At the r²SCAN on HSE06 geometries level, the complex formed by substitutional sulfur on the nitrogen site and a nitrogen-site vacancy (SN–VN) in aluminium nitride (q = +1, S = 1/2, approximately C1 symmetry) shows a net spin on all the Al atoms of 0.71 electrons, a net spin on all the N atoms of 0.29 electrons and a net spin on all the S atoms of 0.01 electrons.
At the PBEsol on HSE06 geometries level, the complex formed by substitutional magnesium on the aluminum site and a hydrogen interstitial defect (Mg_{Al}–H_{i}) in theta-aluminum(III) oxide (defect charge -1, S = 1/2, Al position (6 × O, d_avg = 1.93 Å), ~C1 point symmetry) (remark: this charge is never the stable one) shows a net spin on all the Al atoms of 0.11 electrons, a net spin on all the H atoms of 0.46 electrons, a net spin on all the Mg atoms of 0.00 electrons and a net spin on all the O atoms of 0.42 electrons.